1. α-quartz SiO2(10-10) with 7.6 vicinal silanols per nm², etch step (*O)3Si(OH) + HF(g) → (*O)2SiF(OH) + *OH (HF breaking the Si-O back bond), 1.31 nm² cell: transition-state theory on RPBE//r2SCAN+rVV10 (remark: r2SCAN+rVV10 missed its lab check on barriers) log₁₀[r(1 Torr, 25 °C)/s⁻¹] for reaction from the gas phase (r per free site) -30.2, log₁₀[r(1 Torr, 250 °C)/s⁻¹] for reaction from the gas phase (r per free site) -16.3, log₁₀[r(1 Torr, 600 °C)/s⁻¹] for reaction from the gas phase (r per free site) -8.9, log₁₀[k(25 °C)/s⁻¹] for reaction from the adsorbed complex -24.7, log₁₀[k(250 °C)/s⁻¹] for reaction from the adsorbed complex -8.8, log₁₀[k(600 °C)/s⁻¹] for reaction from the adsorbed complex -0.4
2. Si(100)-(2×1), with one Cl on each dimer atom, etch step (*Si)2(*SiCl)SiCl + CF3(g) → (*Si)2SiCl(CF3) + *SiCl• (CF3• breaking the Si-Si dimer bond), 1.18 nm² cell: transition-state theory on HSE06-D3(BJ)//r2SCAN+rVV10 with a ωB97M-V cluster correction (remark: r2SCAN+rVV10 missed its lab check on barriers; a lower path may exist; semilocal DFT tends to lower or remove radicals' barriers) log₁₀[r(1 Torr, 25 °C)/s⁻¹] for reaction from the gas phase (r per free site) -12.7, log₁₀[r(1 Torr, 250 °C)/s⁻¹] for reaction from the gas phase (r per free site) -6.6, log₁₀[r(1 Torr, 600 °C)/s⁻¹] for reaction from the gas phase (r per free site) -3.2, log₁₀[k(25 °C)/s⁻¹] for reaction from the adsorbed complex -4.5, log₁₀[k(250 °C)/s⁻¹] for reaction from the adsorbed complex 2.1
3. Ge(100)-(2×1) passivated with one I per dimer atom (two per dimer), etch step (*Ge)2(*GeI)GeI + H2O(g) → (*Ge)2GeI(OH) + *GeHI (H2O breaking the Ge-Ge dimer bond), 1.28 nm² surface cell: transition-state theory on HSE06-D3(BJ)//r2SCAN+rVV10 with a ωB97M-V cluster correction (remark: r2SCAN+rVV10 missed its lab check on barriers) log10 of the rate of passing over the activation barrier in s⁻¹ per available site, gas reactant at 1 Torr, 25 °C -31.6, log10 of the rate of passing over the activation barrier in s⁻¹ per available site, gas reactant at 1 Torr, 250 °C -17.1, log10 of the rate of passing over the activation barrier in s⁻¹ per available site, gas reactant at 1 Torr, 600 °C -9.2, log10 of the rate coefficient in s⁻¹ for crossing the activation barrier from the adsorbed state, 25 °C -25.5, log10 of the rate coefficient in s⁻¹ for crossing the activation barrier from the adsorbed state, 250 °C -10.0